Simulation summary

Calculations on Co2FePd [I4/mmm] (+2.4% biaxial strain in (001), no Poisson relaxation) with CHGNet 0.3.0 (machine-learned potential) yield an energy relative to the unstrained structure of 10.99 meV atom⁻¹ and a mean in-plane stress σ∥ (positive = tensile) of 5.915 GPa.

With MACE-MPA-0 (machine-learned potential), we obtain for N5Sc4Y [R-3m] a bulk modulus B0 of 181 GPa.

Calculations on Hf2S8SnZr [I-42m] with SevenNet-0+D3(BJ) (machine-learned potential) yield a bulk modulus B0 of 105 GPa.

Calculations on Bi3Sn3Th2 [R-3m] (uniaxial [0001] strain of +3%, laterally clamped) with r²SCAN yield an energy relative to the unstrained structure of 7.216 meV atom⁻¹ and a uniaxial stress (tension positive) of 2.569 GPa.

With PET-OMat-S (machine-learned potential), we obtain for CdGaInSe4 [I-4] (-4.5% (110) biaxial strain) an atomic volume of 26.7 Å^3/atom.

Calculations on NiAs-type RhBi [P63/mmc] with PBE yield an electronic density of states at the Fermi level N(EF) of 0.693 states/eV per atom and an average band velocity magnitude at EF of 5.960 10⁵ m/s.

With LDA, we obtain for CdSeSnTe [R3m] (keeping the SnZnSeTe lattice) a calculated electronic band gap of 0.00 eV.

Calculations on CrMo3N4 [C2/m] (at 10 gigapascals) with HSEsol yield a calculated electronic band gap of 0.00 eV.

With PBEsol, we obtain for Mn2PdZn [P4/mmm] (+2.4% biaxial strain in the (001) plane, other dimensions held) (remark: not the ground state) a net spin moment of 1.99 Bohr magnetons per atom.

Calculations on TaZn2 [Fd-3m] (ε_[111] = -1%, uniaxial) with PBE yield an electronic density of states at the Fermi level N(EF) of 0.388 states/eV per atom, an energy relative to the unstrained structure of 1.249 meV atom⁻¹ and a uniaxial stress (tension positive) of -2.422 GPa.

Calculations on Al2CS [R3m] (-2% (0001) biaxial strain) with PBE yield a wavenumber of the lowest-lying optical phonon at the Brillouin zone centre (negative if imaginary) of 143.7 cm^-1, a mean high-frequency relative permittivity of 7.009 and an orientationally averaged refractive index in the long-wavelength limit of 2.647.

Calculations on ordered Ga0.5Al0.5As0.5Sb0.5 [R3m] with PBE0@PBE yield a calculated electronic band gap of 1.45 eV.

With PBE, we obtain for HfZrNb2O8 [Pm] (-0.75% uniaxial strain along [001]) a calculated electronic band gap of 0.00 eV.

Calculations on O4TaTi [P-42_1m] with PBE (remark: doubtful) yield a density of electronic states g(E) within roughly 0.4 eV on either side of the Fermi level of 0.446 states/eV per atom and a spin polarization P close to the Fermi level of 56.56 %.

With PBEsol, we obtain for B3NP2 [Imm2] (+3% biaxial strain in (100), no Poisson relaxation) a wavenumber of the lowest-lying optical phonon at the Brillouin zone centre (negative if imaginary) of 291.5 cm^-1.

Calculations on MoPtS4 [P2/m] with PET-OMat-S (machine-learned potential) (remark: doubtful: it includes the strain energy of another functional's geometry) yield an E_form of -0.31 eV per atom.

Calculations on CaCuP [P6_3/mmc] (uniaxial [0001] strain of +3%, laterally clamped) with revTPSS yield a density of electronic states g(E) within roughly 0.2 eV on either side of the Fermi level of 0.187 states/eV per atom.

Calculations on Ba3MgNb2O9 [P-3m1] (ε_[0001] = -3.6%, uniaxial) with PBE0@PBE yield a calculated minimum direct band gap of 5.396 eV.

With PBE, we obtain for MoNi2Pt2Ti [C2/m] (+2% biaxial strain in (001), no Poisson relaxation) a density of electronic states g(E) within roughly 0.2 eV on either side of the Fermi level of 0.821 states/eV per atom, an energy relative to the unstrained structure of 15.19 meV atom⁻¹ and a mean in-plane stress σ∥ (positive = tensile) of 8.773 GPa.

With PBEsol, we obtain for a two-dimensional (2D) nanosheet of Te4VW a calculated electronic band gap of 0.00 eV.

With MS2, we obtain for ZrSiO4 [P-4m2] (at 5 GPa) a calculated minimum direct band gap of 2.643 eV.

Calculations on ordered Ga0.5Al0.5N [P3m1] (ε_[0001] = -1.5%, uniaxial) with PBE yield a me* of 0.24 m_0.

With PBE, we obtain for Cl6K2PbSn [P4/mmm] a density of 2.850 g/cc, a mean nearest-neighbour distance of 3.030 Å, a lattice constant a of 5.639 Å, a unit-cell parameter c of 11.30 Å and an average of the 2 shortest interatomic distances from the Cl site of 2.821 Å.

Calculations on As3Ga2In4P3 [Cm] with PBE (remark: doubtful: it includes the strain energy of another functional's geometry) yield an E_form of -0.26 eV per atom.